Calculated properties

Within LDA, a Mg_{Na} center (site 1 of 2) in sodium tetraselenide (NaSe2) in No. 122 (substituted fraction x = 1/16) is found to have a theoretical energy gap between occupied and unoccupied states of 0.000 eV.

Within WC, a Va_{Se}^× center (site 3 of 4) in Ge7S3Se4 in No. 8 (42 atoms/cell) is found to have a theoretical energy gap between occupied and unoccupied states of 0.000 eV.

Within DD-RSH-CAM, a Ca_{Mg}^× center in Ca2Mg2CuP3 in No. 194 (48 atoms/cell) is found to have a theoretical energy gap between occupied and unoccupied states of 1.291 eV.

A P_{In}^× center in InGa2AlP4 in No. 25 (32 atoms/cell) was studied in HSE06 (remark: doubtful), where its theoretical energy gap between occupied and unoccupied states equals 0.529 eV.

Within r²SCAN, a Va_{Al}^× center (site 3 of 3) in GaAl3As2Sb2 in No. 160 (32 atoms/cell) is found to have a theoretical energy gap between occupied and unoccupied states of 0.000 eV.

Ga7As5Sb2 in Cm was studied in r²SCAN, where its theoretical energy gap between occupied and unoccupied states equals 0.000 eV.

A Va_{In}^× center (site 5 of 8) in In8PAs3Sb4 in No. 6 (32 atoms/cell) was studied in HSE06, where its theoretical energy gap between occupied and unoccupied states equals 0.000 eV.

Within r²SCAN, Sn substituting for As (next to 3 Ga and 1 In) in InGa3As3Sb in P3m1 (1 in 12) is found to have a theoretical energy gap between occupied and unoccupied states of 0.000 eV.

Within GGA-PBEsol, a Va_{Al}^× center (site 1 of 3) in Ga4Al3As6Sb in No. 8 (56 atoms/cell) is found to have a theoretical energy gap between occupied and unoccupied states of 0.000 eV.

A Va_{P}^× center (next to 2 Al and 2 In) in In2Al3P2As3 in No. 8 (30 atoms/cell) was studied in mBEEF, where its theoretical energy gap between occupied and unoccupied states equals 0.000 eV.

Within B1WC, a H_{i}^× center in rubidium monoxide (Rb2O) in No. 166 (24 atoms/cell) is found to have a theoretical energy gap between occupied and unoccupied states of 0.000 eV.

Within PBE0, a Sb_{In}^× center (site 2 of 3) in In5Al2Sb7 in No. 1 (42 atoms/cell) is found to have a theoretical energy gap between occupied and unoccupied states of 1.042 eV.

As substituting for Se (site 4 of 5) in HfSn4Se10 in C2/m (1 in 20) was studied in SG4, where its theoretical energy gap between occupied and unoccupied states equals 0.000 eV.

Within HSE06, a Nb_{Cr} center in CrAuSe4 in No. 10 (substituted fraction x = 1/4) (remark: doubtful: the moment doesn't fit the electron count, so bands are partly filled on this k-mesh) is found to have a theoretical energy gap between occupied and unoccupied states of 0.000 eV, a total spin magnetic moment of the cell of 2.5 μB and a largest local magnetic moment (spin contribution) of 3.127 μB.

A Tl_{Pb} center (3-fold site) in tetragonal lead(II,IV) oxide (substituted fraction x = 1/12) was studied in LDA, where its theoretical energy gap between occupied and unoccupied states equals 0.000 eV.

An Au_{Ge} center in chalcopyrite cadmium germanium arsenide in No. 122 (substituted fraction x = 1/8) was studied in LDA, where its theoretical energy gap between occupied and unoccupied states equals 0.000 eV.

A Va_{Ga}^× center (site 5 of 5) in Ga5AlN4As2 in No. 8 (36 atoms/cell) was studied in HSE06, where its theoretical energy gap between occupied and unoccupied states equals 0.000 eV.

Within HSE06, a Mo_{Ta} center in B-tantala (Mo doping level: 25%) is found to have a theoretical energy gap between occupied and unoccupied states of 1.855 eV, a total spin magnetic moment of the cell of 1 μB and a largest local magnetic moment (spin contribution) of 0.837 μB.

Within vdW-DF3-opt1, In3Al4As5Sb2 in No. 8 is found to have a theoretical energy gap between occupied and unoccupied states of 0.109 eV.

A Va_{Sb}^× center (site 5 of 8) in In4GaAl3Sb8 in No. 1 (32 atoms/cell) was studied in HSE06, where its theoretical energy gap between occupied and unoccupied states equals 0.000 eV.

A neutral O vacancy (site 1 of 4) in VP2O7 in P1 (40-atom cell) was studied in r²SCAN, where its theoretical energy gap between occupied and unoccupied states equals 1.552 eV.

A neutral Zn vacancy (site 1 of 5) in MgZn5S3Te3 in P3m1 (36-atom cell) was studied in r²SCAN, where its theoretical energy gap between occupied and unoccupied states equals 0.000 eV.

A Bi_{Te} center in stannite Cu2CdGeTe4 (Bi doping level: 3.12%) was studied in r²SCAN, where its theoretical energy gap between occupied and unoccupied states equals 0.000 eV.

Within r2SCAN+SOC, a Cr_{Cu} center in copper(I) nitride (Cu3N) in No. 221 (Cr doping level: 8.33%) is found to have a theoretical energy gap between occupied and unoccupied states of 0.000 eV.